Task: estimate the r²SCAN result for the point defect V$_{\mathrm{As}}^{×}$ (site 1 of 5) in Ga$_6$InP$_2$As$_5$ (Imm2, orthorhombic) (supercell size: 28 atoms).
Answer: average outward movement of the atoms coordinating the defect site -0.187 Å and maximum displacement of a host atom from its unrelaxed position 0.713 Å

Task: estimate the r²SCAN result for a neutral Ga vacancy (site 3 of 7) in Ga7P4AsSb2 (Cm) (28-atom cell).
Answer: average outward movement of the atoms coordinating the defect site -0.375 Å and maximum displacement of a host atom from its unrelaxed position 1.267 Å

Task: estimate the r²SCAN result for a neutral Ta vacancy (6-fold site) in Sr2Ta5O9 (P4/mmm) (32-atom cell).
Answer: average outward movement of the atoms coordinating the defect site 0.120 Å and maximum displacement of a host atom from its unrelaxed position 0.510 Å

Task: estimate the r²SCAN result for the point defect V$_{\mathrm{Al}}^{×}$ (site 3 of 6) in Al$_3$PSb$_2$ (P3m1, trigonal) (supercell size: 36 atoms).
Answer: average outward movement of the atoms coordinating the defect site -0.229 Å and maximum displacement of a host atom from its unrelaxed position 0.331 Å

Q: What does r²SCAN give for a neutral Sr vacancy in Sr2RuCoSi2 (P-4m2) (24-atom cell)?
A: The average outward movement of the atoms coordinating the defect site is -0.002 Å and the maximum displacement of a host atom from its unrelaxed position is 0.042 Å.

Task: estimate the r²SCAN result for the point defect V$_{\mathrm{Rh}}^{×}$ (5-fold site) in Rh$_5$Ge$_7$ (I4mm, tetragonal) (supercell size: 36 atoms).
Answer: average outward movement of the atoms coordinating the defect site -0.108 Å and maximum displacement of a host atom from its unrelaxed position 0.177 Å

Q: What does r²SCAN give for a neutral P vacancy (site 3 of 8) in Ga5Al3P8 (Pm) (32-atom cell)?
A: The average outward movement of the atoms coordinating the defect site is -0.113 Å and the maximum displacement of a host atom from its unrelaxed position is 0.337 Å.

Task: estimate the r²SCAN result for a neutral Se vacancy (next to 3 Ge and 3 Sn) in Sn3Ge5Se2Te6 (Cm) (48-atom cell).
Answer: average outward movement of the atoms coordinating the defect site -0.400 Å and maximum displacement of a host atom from its unrelaxed position 1.859 Å